DFT (PBE) gives HfTe6VZr in P3m1 (+4.5% uniaxial strain along [1-100]) a density of states within about 0.2 eV of the Fermi energy of 0.468 states/eV per atom, a spin polarisation near the Fermi level of 39.67 % and a max. atomic spin moment ms of 2.010 μ_B.